{"formula": "zirconium iridium aluminum boride Zr2Ir5AlB2", "sg": "P4/mbm, tetragonal", "xc": "DFT-r2SCAN", "unscreened plasma frequency [eV]": 4.33, "Fermi velocity v_F (rms) [×10⁵ m/s]": 5.60, "ρλ [×10⁻¹⁶ Ω m²]": 15.6, "smallest intraband plasma frequency [eV]": 1.56, "maximum plasma frequency [eV]": 7.16, "ρλ along the most favorable axis [×10⁻¹⁶ Ω m²]": 5.75}
{"formula": "yttrium indium oxide Y3InO", "sg": "Ama2, orthorhombic", "xc": "r²SCAN+rVV10", "unscreened plasma frequency [eV]": 1.48, "Fermi velocity v_F (rms) [×10⁵ m/s]": 2.47, "ρλ [×10⁻¹⁶ Ω m²]": 60.2, "smallest intraband plasma frequency [eV]": 1.02, "maximum plasma frequency [eV]": 1.79, "ρλ along the most favorable axis [×10⁻¹⁶ Ω m²]": 43.1}
{"formula": "Nb-Co-Ru-In compound NbCoRuIn", "sg": "F-43m, cubic", "xc": "DFT-r2SCAN", "unscreened plasma frequency [eV]": 2.68, "Fermi velocity v_F (rms) [×10⁵ m/s]": 3.18, "ρλ [×10⁻¹⁶ Ω m²]": 23.6}
{"formula": "copper silicide Cu3Si", "sg": "Fm-3m, cubic", "xc": "DFT-r2SCAN", "unscreened plasma frequency [eV]": 7.89, "Fermi velocity v_F (rms) [×10⁵ m/s]": 11.3, "ρλ [×10⁻¹⁶ Ω m²]": 8.97}